First-principles data

crystal & symmetry & system & functional & remark & surface formation energy [J/m^2] & lab value \\
\hline
orthorhombic Bi2MoO6 (111) surface & Cmce & - & r2SCAN & perhaps lowered by a distortion & 0.54 & - \\
monoclinic TiS3 (100) surface & P2_1/m & - & r2SCAN+rVV10 & - & 0.35 & - \\
tetragonal V5GeSi2 (101) surface & I4/mcm & - & PBEsol & - & 2.80 & - \\
triclinic Mg8Hg3CdS12 (11-1) surface & P1 & - & r2SCAN & - & 0.55 & - \\
monoclinic Ba2GeTe2Se2 (101) surface & P2_1/m & - & r2SCAN+rVV10 & - & 0.41 & - \\
Ti3AlN & Pm-3m & (100) surface & r2SCAN & - & 1.80 & - \\
monoclinic Sr2MgTeO6 (010) surface & C2/m & - & r2SCAN+rVV10 & - & 1.58 & - \\
orthorhombic ScPtZn2 (100) surface & Pmmn & - & r2SCAN & - & 1.38 & - \\
CaRh3B2 & P6/mmm & (21-30) surface & r2SCAN & - & 2.11 & - \\
orthorhombic Sr2BiO4 (101) surface & Pbam & - & r2SCAN & - & 0.69 & - \\
orthorhombic Tl2PbSb (010) surface & Pbcm & - & r2SCAN+rVV10 & - & 0.41 & - \\
hexagonal ZnZr4N3 (10-11) surface & P6_3/mmc & - & r2SCAN & - & 1.89 & - \\
triclinic Y6Bi17NbO36 (110) surface & P1 & - & r2SCAN & perhaps lowered by a distortion & 0.53 & - \\
tetragonal MgHgSn2P4 (110) surface & I-4 & - & r2SCAN+rVV10 & - & 0.82 & - \\
Hf3GeC2 & P63/mmc & (0001) surface & r2SCAN & - & 2.37 & - \\
Ti2NbO5 & C2/m & (102) surface & r2SCAN & - & 1.11 & - \\
orthorhombic ScGaN2 (320) surface & Pna2_1 & - & r2SCAN & - & 1.66 & - \\
Ni3Pt4Ga & I4/mmm & (112) surface & LDA & - & 2.28 & - \\
orthorhombic BaCdGeTe4 (120) surface & Ama2 & - & r2SCAN & perhaps lowered by a distortion & 0.34 & - \\
tetragonal Fe4Co (118) surface & I4/mmm & - & r2SCAN & - & 2.89 & - \\
V3CrC & C2/m & (010) surface, no spin & r2SCAN & - & 2.90 & - \\
orthorhombic ScTiGe4 (110) surface & Amm2 & - & r2SCAN+rVV10 & - & 1.43 & - \\
orthorhombic C2N2S (011) surface & Cmce & - & r2SCAN+rVV10 & - & 0.10 & - \\
cubic Y16Zn7PdS32 (100) surface & P-43m & - & r2SCAN & - & 0.60 & - \\
hexagonal Er3CuAl3Si2 (21-31) surface & P-62m & - & r2SCAN & - & 1.42 & - \\
monoclinic La3AgSn3 (001) surface & C2/m & - & PBEsol & - & 0.92 & - \\
monoclinic Ta2Nb5W5 (20-1) surface & C2/m & - & r2SCAN & - & 2.89 & - \\
Li2Mg2Cu & R-3m & (01-18) surface & LDA & - & 0.91 & - \\
hexagonal La2Co2Te (0001) surface & P6_3/mmc & - & r2SCAN & - & 0.86 & - \\
cubic Ti (221) surface & P4_132 & - & r2SCAN & - & 1.94 & Ti (phase not stated): mean surface energy 1.7 J/m² (high temperature, printed temperature unit doubtful) \\
triclinic Ag16Cu8IrP7Se32 (01-1) surface & P1 & - & r2SCAN & - & 0.26 & - \\
orthorhombic BaPd3Ag2 (111) surface & Cmmm & - & r2SCAN & - & 1.10 & - \\